First-principles data

| Compound | Case | Theory | Remark | Result |
|---|---|---|---|---|
| otherwise H-covered 4H-SiC(0001) with bilayer steps | reaction SiHCl3(g) → SiHCl2* + Cl* (dissociative adsorption; SiHCl2 goes to the C atom and Cl to the Si atom) at an atom of a step's edge and a top atom bonded to it (bare C and bare Si), 2.62 nm² cell | rev-vdW-DF2//r2SCAN+rVV10 | not checked against measurements | binding energy before reaction (negative if bound) -0.58 eV; E$_{rxn}$ (product vs. separated reactants) -2.47 eV |
| noncrystalline SiO$_{2}$ with a mixed termination of Me3SiO (2.1 per nm²) and OH (2.1 per nm²) | etch step (*O)3Si(OH) + HF(g) → (*O)3SiF + H2O(g) (HF replacing OH), at the Si that starts bonded to O at 1.60, O at 1.61, O at 1.62 and O at 1.65 Å, whose 1.62 Å bond breaks, 1.45 nm² cell | HSE06-D3(BJ)//r2SCAN+rVV10 with a CCSD(T) cluster correction | not checked against measurements; one patch of a glass that a learned potential made; one site of one small amorphous model | binding energy of the reactant to the surface (negative if bound) -0.45 eV; E$_{rxn}$ (non-interacting products minus non-interacting reactants) -0.10 eV; reaction energy from separated reactants to adsorbed products -0.63 eV; energy required to desorb the volatile reaction product 0.53 eV |
| clean Si(001)-(2×1) surface | reaction In(CH3)3(g) → In(CH3)2* + CH3* (dissociative adsorption; the two halves go to the two atoms of one dimer) at whichever two nearby dimer atoms give the lowest path (bare Si and bare Si), 2.36 nm² cell | HSE06-D3(BJ)//r2SCAN+rVV10 | not checked against measurements | initial-state adsorption energy ΔE$_{ads}$ (negative if energetically favourable) -0.75 eV; energy change on forming the product from the separated reactants -3.26 eV; reaction energy (from the separated reactants to the product, at the best site found) -3.41 eV |
| amorphous Si$_{3}$N$_{4}$ functionalized with NH$_{2}$ (4.3/nm²) and NH (4.3/nm²) | etch step (*N)3Si(NH2) + HF(g) → (*N)3SiF + NH3(g) (HF replacing NH2), at the Si that starts bonded to N at 1.73, N at 1.73, N at 1.79 and N at 1.79 Å, whose 1.73 Å bond breaks, 1.16 nm² cell | HSE06-D3(BJ)//r2SCAN+rVV10 | not checked against measurements; one patch of a glass that a learned potential made; one site of one small amorphous model; the surface is metastable, as it has a lower form | binding energy of the reactant to the surface (negative if bound) -0.94 eV |
| otherwise H-covered Ge(110) | reaction Ge2H6(g) → Ge2H5* + H* (dissociative adsorption) at two bonded surface atoms (bare Ge and bare Ge), 1.36 nm² cell | HSE06-D3(BJ)//r2SCAN+rVV10 with a ωB97M-V cluster correction | not checked against measurements | binding energy before reaction (negative if bound) -0.53 eV; E$_{rxn}$ (product vs. separated reactants) -1.97 eV |
| hydroxylated hexagonal La$_{2}$O$_{3}$(0001) with a surface OH concentration of 10.0 × 10¹⁴ cm⁻² | reaction O-H* + AlMe2(OiPr) → O-AlMe(OiPr)* + CH4 (first ligand exchange), 1.20 nm² cell | RPBE//r2SCAN+rVV10 | not checked against measurements | binding energy before reaction (negative if bound) -1.05 eV; reaction energy with both reactants and products at infinite separation -2.40 eV; ΔE$_{rxn}$ from the separated reactants to the separated products, at the most favourable site found -2.38 eV; reaction energy from separated reactants to adsorbed products, before desorption -2.22 eV; energy needed to release the adsorbed product into the gas phase -0.18 eV |
| otherwise H-covered Si(110) | reaction SiH2Cl2(g) → SiHCl2* + H* (dissociative adsorption) at two bonded surface atoms (bare Ge and bare Ge), 1.25 nm² cell | RPBE//r2SCAN+rVV10 | not checked against measurements | binding energy before reaction (negative if bound) 0.27 eV; E$_{rxn}$ (product vs. separated reactants) -0.82 eV |
| hydroxylated monoclinic HfO2(001), with 7.6 bridging OH per nm² | etch step *Hf + *OH + HCl(g) → *Hf-Cl + H2O(g) (HCl turning OH into H2O), 1.06 nm² cell | ωB97M-V//r2SCAN+rVV10 | not checked against measurements | initial-state adsorption energy E$_{ads}$ (negative values indicate binding) -0.31 eV; energy of the separated products relative to the separated reactants 0.08 eV |